crystal & symmetry & case & theory & remark & result \\
\hline
CoPZr & Pnma, No. 62 & - & DFT (r2SCAN) & - & rms atomic displacement of zirconium per Cartesian direction at 0 K 0.032 Å; rms atomic displacement of cobalt per Cartesian direction at 0 K 0.039 Å; rms atomic displacement of phosphorus per Cartesian direction at 0 K 0.043 Å \\
In$_{5}$Y$_{3}$ & Cmcm, No. 63 & - & DFT (r2SCAN) & - & electron-phonon coupling parameter λ$_{ep}$ 0.38; relative contribution of the three lowest phonon branches to λ 16 %; superconducting transition temperature 0.11 K; T$_{c}$^aniso 0.12 K; T$_{c}$^McMillan 0.13 K; Tc (Allen-Dynes) 0.13 K \\
In$_{2}$S$_{3}$Si & P-1, No. 2 & mobile holes (h⁺) & r²SCAN with spin–orbit coupling & The undoped crystal's own electrons and holes change the coefficient by 10 μV/K or more up to 10¹⁸ per cm³ at 900 K, and the second set's often at heavier doping and lower temperature too. Those values hang on the gap, and on giving electrons and holes the same relaxation time. r2SCAN usually makes a gap too narrow. HSE06 gives these bands a gap of 1.02 eV & thermoelectric power at 900 K and a carrier density of 1e+18 cm⁻³ 297 uV/K; thermoelectric power at 900 K and a carrier density of 1e+19 cm⁻³ 377 uV/K; thermoelectric power at 900 K and a carrier density of 1e+20 cm⁻³ 192 uV/K; thermoelectric power at 900 K and a carrier density of 1e+21 cm⁻³ 56 uV/K \\
KBS2O8 & P4/ncc & at 300 K & DFT (r2SCAN) & - & lattice thermal conductivity κ$_{L}$ in the a direction 0.97 W/m·K; κ$_{L}$ along b 0.97 W/m·K; κ$_{L}$,c 3.9 W/m·K \\
Cu$_{2}$O$_{3}$Sr & Cmmm, No. 65 & at 600 K & DFT (r2SCAN) & - & third-order anharmonic force in classically sampled thermal configurations as a percent of the harmonic force 29; percent 4-phonon contribution to τ⁻¹ of heat-carrying phonons 13; coherences' conductivity κ$_{C}$ as a percentage of total lattice thermal conductivity 10 \\
FGdO$_{4}$S & Pnma, No. 62 & - & DFT (r2SCAN) & - & phonon free energy at 50 K 83 meV atom⁻¹; phonon free energy at 100 K 81 meV atom⁻¹; phonon free energy at 200 K 70 meV atom⁻¹; phonon free energy at 298 K 53 meV atom⁻¹; phonon free energy at 600 K -34 meV atom⁻¹; phonon free energy at 1000 K -201 meV atom⁻¹ \\
Ag$_{3}$F$_{7}$Si & Cm, No. 8 & - & DFT (r2SCAN) & - & position of the strongest infrared absorption band 726 cm-1; band strength A of the most intense IR absorption 645 km/mol; sum of infrared (IR) band intensities 3026 km/mol; highest polar longitudinal optical phonon frequency 787 cm-1 \\
AsCaSeY & R3m, No. 160 & - & r²SCAN+rVV10 and r²SCAN & signs depend on the cell's orientation & piezoelectric stress coefficient e$_{15}$ -0.13 C/m2; piezoelectric stress coefficient e$_{22}$ 0.08 C/m2; piezoelectric stress coefficient e$_{31}$ -0.01 C/m2; piezoelectric stress coefficient e$_{33}$ 0.07 C/m2 \\
BaCuF$_{7}$Fe & Cc, No. 9 & - & r²SCAN+U and HSE06 & - & elastic stiffness constant C$_{44}$ 36.9 GPa; elastic stiffness constant C$_{55}$ 32.4 GPa; elastic stiffness constant C$_{66}$ 25.0 GPa; elastic stiffness constant C$_{15}$ 3.0 GPa; elastic stiffness constant C$_{25}$ -0.6 GPa; elastic stiffness constant C$_{35}$ 8.3 GPa \\
Cd2TeS & I-42d & electrons & HSE06 with spin–orbit coupling & - & thermoelectric power at 900 K and a carrier density of 1e+18 cm⁻³ -380 uV/K; thermoelectric power at 900 K and a carrier density of 1e+19 cm⁻³ -194 uV/K; thermoelectric power at 900 K and a carrier density of 1e+20 cm⁻³ -67 uV/K \\
OSn & P2$_{1}$2$_{1}$2$_{1}$, No. 19 & - & DFT (r2SCAN) & - & mean LO phonon frequency ω$_{LO}$ 59 meV \\
B$_{2}$Ru$_{3}$U & P6/mmm, No. 191 & - & DFT (r2SCAN) & has imaginary modes; without LO-TO splitting & highest optical phonon frequency at Γ 659 cm-1 \\